First-principles data

Hf2 O8 Ti1 V1 in P2/m, neutral point defect v_O (next to 1 Hf and 2 V), 24-atom host supercell
functional: PBE
net spin magnetisation per cell: 4 μB
maximum local spin moment: 1.219 μB

Ga2 In2 S1 Se3 in P3m1, point defect As_S, site fraction 1/4
functional: revPBE+D3
remark: doubtful
net spin magnetisation per cell: 0.334 μB
maximum local spin moment: 0.031 μB